NiAl(110) with 4.3 F per square nanometre adsorbed on its terrace, etch step *NiF + *F → NiF2(g) (the Ni is an adatom, and takes F from the terrace), 0.92 nm^2 surface supercell by RPBE//r2SCAN+rVV10 (remark: not checked against measurements; the open-shell product is less sure) => overall reaction energy to the desorbed products 2.50 eV, desorption energy (E_des) of the gas-phase product 2.62 eV, ΔE_des of the volatile product from its most stable adsorbed configuration located 2.49 eV
HfF4 (100) with one HfF4 unit added, reaction Hf* + 4 F* + H(Me2amd)(g) → HfF3(Me2amd)(g) + HF(g) (Me2amd = N,N'-dimethylacetamidinate) at the added Hf atom (originally bonded to 6 F), 1.52 nm^2 surface supercell by ωB97M-V//r2SCAN+rVV10 (remark: r2SCAN+rVV10 missed its lab check on which materials etch) => overall reaction energy per removed atom 2.31 eV
gaseous InCl2(PH3), name: dichloro(phosphine)indium by CCSD(T)//ωB97X-D3(BJ) (remark: not checked against measurements) => vertical ionization potential 8.11 eV, IP_ad 6.98 eV, electron affinity (vertical) 2.16 eV, electron affinity (adiabatic) 3.07 eV, anion vertical electron detachment energy (VEDE) 3.77 eV
RhSi (rhodium silicide) (Pnma, No. 62), randomly placed Rh vacancies, c = 12.0/100 per lattice site, or 24% relative to Rh sites only, static ions, directional average by LDA + Kubo-Greenwood on PBEsol geometries (remark: not checked against measurements; the true value may be far higher, owing to localization; the host has few or slow carriers, so it may be off severalfold) => residual electrical resistivity 316 μΩ·cm, ρ_res/c (c = defect concentration) 26 μΩ cm per % of sites
substitutional Mg on Mo sites at the (112)[1-10] symmetric tilt grain boundary of C11b-MoSi2, optimal segregation site, A = 0.82 nm² per solute atom by DFT-r2SCAN => minimum Mg-Si distance from the solute 2.65 Å, minimum Mg-Mo distance from the solute 3.39 Å, V_Vor(Mg solute) 17.0 Å^3
a-Ta2O5 (4.7 OH/nm²), reaction O-[C4H12NSi]* + HfCl4 → O-HfCl3* + [C4H12NSi]Cl at a full inhibitor layer of bis(dimethylamino)dimethylsilane (bound by SiMe2(NMe2)2 + H* → SiC4H12N* + C2H7N; 3.1 per nm²), simulation cell cross-section 1.27 nm² by r2SCAN+rVV10 (remark: one patch of a glass that a learned potential made; the slab has a lower form) => Bader charge of the reacting O atom at the transition state -1.41 e, Bader charge of the reacting Si atom at the transition state 2.99 e, Bader charge of the reacting Hf atom at the transition state 2.51 e, Bader charge of the reacting Cl atom at the transition state -0.74 e
CO2 on the fully Si–CH3 terminated Si(111) surface, coverage 0.87 per nm², reacted: C2H3O2 (with CH3 from the surface, on Si) by r2SCAN+rVV10 (remark: not checked against measurements; other products may be lower) => reactive adsorption energy from the gas (negative if exothermic) -0.60 eV
pristine (100) surface of TiN, bis(cyclopentadienyl)dihydridomolybdenum adsorbed on a full inhibitor layer of butanethiol (bound by BuSH → C4H9S* + ½ H2; 5.6 per nm²), lateral cell area 1.78 nm², under 10 Pa of gas by transition-state theory on rev-vdW-DF2//r2SCAN+rVV10 (remark: not checked against measurements; the reference layer relaxed to a lower form; with estimated vibrations) => log10 of the fractional coverage of physisorbed or chemisorbed intact molecules in equilibrium with the gas at 250 °C, not counting reactions -10.6
amorphous SiO2 with 4.1 OH per nm², reaction [C11H19O2]* + Ru(tmm)(CO)3 → [C11H19O2]Ru(tmm)(CO)2* + CO (Ru(tmm)(CO)3 = tricarbonyl(trimethylenemethane)ruthenium) at a full inhibitor layer of 2,2,6,6-tetramethyl-3,5-heptanedione (enol) (bound by Hthd + OH* → C11H19O2* + H2O; 1.4 per nm²), less one molecule per cell,, 1.45 nm² cell, gas at 10 Pa by transition-state theory on optB88-vdW//r2SCAN+rVV10 (remark: not checked against measurements; from a constrained structure, not a true saddle; one patch of a glass that a learned potential made; the slab has a lower form; with estimated vibrations) => common logarithm of the forward reaction rate coefficient (per second, from the adsorbed state) at 250 °C -28.0
tetragonal-phase HfO2 (P42/nmc) with substitutional nitrogen on 6.25% of the anion sublattice and 3.12% of oxygen sites left empty as compensating vacancies, unstrained Hf32O58N4 supercell by DFT (LDA) (remark: the same calculation in r2SCAN+rVV10 missed its lab check; the tetragonal cell is distorted, and is tetragonal only on average) => energy relative to the polar o-phase (Pca2_1) 9.1 meV per formula unit
bare Rh(111), C atom (in C2H5Zn; bonded to 2 H, C and Zn) of the adsorbed product of the step ZnEt2 → ZnEt* + Et*, coverage 1.01 per nm² by PBEsol ΔSCF on r2SCAN+rVV10 geometries (remark: not checked against measurements; the product may have lower forms) => core-level C 1s binding-energy shift (relative to C bonded to 2 H, C and Zn in gaseous ZnEt2, after adding the adsorbate-free surface's work function) -1.31 eV
gas-phase reaction WF6 + B(OH)(OSiH3)2 → W(OB(OSiH3)2)F5 + HF, second reactant: a molecular model of boron's hydroxyl; surface modeled: silica by transition-state theory with Eckart tunneling on PBE0-D3(BJ)//ωB97X-D3(BJ) (remark: not checked against measurements) => log10 k_HPL at 100 °C (k in cm³/molecule/s) -26.8, log10 k_HPL at 200 °C (k in cm³/molecule/s) -24.3, log10 k_HPL at 300 °C (k in cm³/molecule/s) -22.7, log10 k_HPL at 400 °C (k in cm³/molecule/s) -21.6